Y3Sb2Se in P-3m1, #164, selenium-site sulfur (S_{Se}), 1 in every 4 substituted | PBEsol | electronic density of states near the Fermi level (within about 0.4 eV) 0.304 states/eV per atom
ScIrBi in F-43m, #216, neutral argon interstitial (Ar_{i}), 24-atom supercell | WC | electronic density of states near the Fermi level (within about 0.4 eV) 0.744 states/eV per atom